Simulation summary

manganese nickel tin germanide Mn5NiSnGe [Amm2, #38], uniaxial strain ε = -1.5% along [001] / DFT-PBE / maximum distance from Ni to its first-shell neighbors 2.770 angstrom / mean transverse normal strain 0.433 %